ScAlGe (Cmcm), (010) surface, 4.9 Å film by MVS (remark: doubtful) -> work function 3.5 eV
WMo (P4/nmm), (100) surface, 8.9 Å film by r2SCAN -> work function 4.8 eV